| Formula | Symmetry | System | Theory | Remark | Effective mass of electrons [m_0] |
|---|---|---|---|---|---|
| Rb2CuRhF6 | Fm-3m | - | HSE06 | - | 0.98 |
| C30H20 | P-1, #2 | P = 1 GPa | HSE06+D3 | doubtful | 2.91 |